DFT results

IGZO (ZnInGaO₄) in R3m, La_In defect, ordered model, neutral, 1e20 defects/cm³ by HSE06 (partly with r2SCAN force constants) + T-matrix and Boltzmann transport (remark: the same calculation in r2SCAN missed its lab check; the real, disordered material conducts heat much less well) -> κ_lat perpendicular to c at room temperature 24.8 W/m·K, lattice thermal conductivity along the c axis at room temperature 17.6 W/m·K
RhZn in Pm3̄m by r2SCAN with spin–orbit coupling (remark: not checked against measurements) -> Fermi surface area (both spin channels included) 41.8 Å⁻², mean Fermi velocity v_F 7.75 ×10⁵ m/s, DOS at E_F 0.494 states/(eV atom)
the gas-phase reaction GeBr4 + H2S → GeBr3(SH) + HBr by transition-state theory on r2SCAN-D4//PBE0-D3(BJ) (remark: not checked against measurements; the barrier from the reactants' complex may be much higher) -> log10 of the pseudo-first-order rate coefficient (s⁻¹) at 200 °C under 100 Pa of the co-reactant -9.1, log10 of the pseudo-first-order rate coefficient (s⁻¹) at 300 °C under 100 Pa of the co-reactant -7.0, log10 of the pseudo-first-order rate coefficient (s⁻¹) at 400 °C under 100 Pa of the co-reactant -5.4
4H-SiC(0001) surface with each outermost Si atom capped by a single H, reaction Si-H* + BuSH → Si-SBu* + H2 (BuSH = butanethiol), 0.98 nm² cell by optB88-vdW//r2SCAN+rVV10 (remark: r2SCAN+rVV10 missed its lab check on barriers; on the hexagonally stacked one of this polytype's two terraces) -> barrier height measured from the adsorbed state 2.26 eV, transition-state energy relative to the separated reactants 1.75 eV